Simulation summary

Q: What does HSE give for monoclinic lanthanum yttrium selenide (LaYSe4) (No. 12) (remark: doubtful: the cell and its end members may not have kept one structure)?
A: The alloy formation enthalpy from the C2/m parent compounds LaSe2 and YSe2 is 8.308 meV per atom.